Calculated properties

Within r²SCAN+rVV10, Ba2N (P-3m1) is found to have a heat of formation of -0.64 eV per atom. PbZr2O2 (I4/mmm) was studied in r2SCAN, where its heat of formation equals -2.29 eV per atom.